Mg2PtCd (P63/mmc, no. 194) by PET-OMAD-S (machine-learned potential) -> elastic modulus C44 17.79 GPa
elemental selenium (Se) (P3121, no. 152), (0001) biaxial strain, ε∥ = +2%, ε⊥ = 0 by PBE+D3(BJ) -> frequency of the lowest Γ-point optical mode (negative values denote imaginary frequencies) 117.6 cm⁻¹
K2SnBr3I3 (Fmm2) by DFT-LDA -> mean atomic volume 34 Å3/atom
Li3Ni4ZnO8 (R-3m, no. 166) by DFT (r2SCAN) -> calculated gap between occupied and unoccupied bands at the sampled k-points (may overestimate the band gap, reported as 0 below 0.1 eV) 0.00 eV
orthorhombic tungsten(IV) telluride by PBE+D3(BJ) -> mean atomic volume 25 Å3/atom
cubic barium zirconium oxide, (001) biaxial strain, ε = -1.5% by DFT (PBE) -> theoretical density 6.174 g/cm³, mean NN distance 2.269 Å, shortest Zr–X distance (X in the first shell) 2.086 Å, maximum distance from Zr to its first-shell neighbors 2.136 Å, ε⊥ (normal to the (001) plane) 0.863 %; vs lab value: unstrained BaZrO3 (Pm-3m): density 6.26 g/cm³ (pycnometry)
Ta3Mo2 (Fmmm), on the lattice of W3Mo2 by DFT (PBE) -> average DOS within approximately ±0.2 eV of the Fermi level 0.737 states/eV per atom
BiFe3F12 (Im-3m) by PBE+U -> formation energy from the elements -2.6 eV per atom
ordered Ge0.75Si0.25O2 (P2/m, no. 10), under an applied pressure of 10 GPa by DFT (PBEsol) -> me* 0.32 m_0
CdZnSeTe (P3m1, no. 156) by DFT (r2SCAN) -> frequency of the lowest Γ-point optical mode (negative values denote imaginary frequencies) 35.71 cm⁻¹
LaTiAl4 (P6/mmm, no. 191), uniaxially strained by +1.5% along [11-20] by rev-vdW-DF2 -> mean atomic volume 20 Å3/atom
δ-tantalum(III) nitride by rSCAN -> average DOS within approximately ±0.2 eV of the Fermi level 0.355 states/eV per atom